free-standing (101) slab of polar orthorhombic (Pca21) ZrO2 with 8 cation layers, polar axis c, with 1 × (3 O replaced by 2 N) on each face per 37 Å² cell, faces named by its polarization as cut; r²SCAN on r²SCAN+rVV10 geometries (remark: not checked against measurements; the film left that phase as it relaxed, and what it became depends on the search); excess energy per surface area (mean of both faces, relative to the crystal and free NH3 and H2O at 0 K): 3.650 J/m²; energy relative to the bulk monoclinic (P21/c) phase and free NH3 and H2O at 0 K: 1105.9 meV per cation; energy change from the bare film (per 3 O replaced by 2 N, taking up NH3 and giving off H2O, negative if favorable): 4.047 eV; vacuum level at the polarization's positive face minus that at its negative face: -0.05 eV